DFT results

formula & system & functional & remark & log10 of the backward rate constant in site⁻¹ s⁻¹ at 300 °C and unit coverages \\
\hline
HCOOH(a) → HCO(a) + OH(a) on Mo(110) precovered with 2.7 × 10¹⁴ CH2CHCH2/cm² & 1.12 nm² cell & harmonic transition-state theory on r²SCAN+rVV10//rev-vdW-DF2 & the same calculation in rev-vdW-DF2 missed its lab check on clean surfaces' barriers; may be too fast, as any rise to the separated fragments isn't counted & -4.2 \\